Computed values

| Crystal | Space group | Method | Result |
|---|---|---|---|
| PdGeS | P2_13 | r²SCAN | average volume per atom 17.3 Å³ per atom |
| Zr2SnC MAX phase | - | r2SCAN+rVV10 | maximum directional plasma frequency ω_p,max 5.42 eV; plasma frequency anisotropy (ω_p,max − ω_p,min) 2.07 eV |
| CsGe2O3F3 | F-43m | a learned potential, which relaxed it where DFT didn't | V (MLIP-relaxed) 13.06 Å³ per atom; ΔE_f (MLIP-only relaxation) -2.360 eV per atom; distance to the convex hull for the structure optimised solely with a machine-learnt potential 157 meV per atom |
| AgMo3Te3 | P63/m | r2SCAN+rVV10 | crystallographic density D_x 7.26 g/cc; formation energy with respect to competing phases 72 meV per atom; energy of cohesion 4.25 eV per atom; electronic DOS g(E_F) 0.10 per eV per atom |
| NaBF4 | I-42m | r²SCAN | maximum electromechanical coupling coefficient k_t² 1.8 %; piezoelectric charge coefficient d_33 along the direction of its maximum 4.9 pC/N; maximum longitudinal piezoelectric constant e_33 0.20 C m⁻²; max. clamped-film piezoelectric constant e31,f 0.23 C m⁻²; maximum longitudinal piezoelectric voltage coefficient 125.0 mV m/N; highest thin-film figure of merit for energy harvesting (e31,f²/ε) 1.5 GPa |
| CsSeO2F | P21/m | HSE06 | calculated smallest direct band-gap energy E_g,dir 4.91 eV |
| BNH | P3m1 | r2SCAN+D4 | average volume per atom 5.9 Å³ per atom |
| Li3NbO4 | Fmm2 | r²SCAN | net magnetic moment μ 0.00 μB per atom |
| NbP3 | Pnma | GGA-PBEsol | crystallographic density D_x 4.52 g/cc; electronic DOS g(E_F) 0.46 per eV per atom |
| BaAc2Te2Se | Immm | r2SCAN+rVV10 | crystallographic density D_x 7.03 g/cc; energy of cohesion 4.92 eV per atom; electronic DOS g(E_F) 0.442 per eV per atom |
| LaOI | P4/nmm | Boltzmann equation in r2SCAN+D4 | lattice thermal conductivity (κ_xx + κ_yy + κ_zz)/3 at 300 K (r2SCAN, BTE) 5.73 W/m-K |
| NaOH·H2O | Pc | rev-vdW-DF2 | average volume per atom 10.2 Å³ per atom |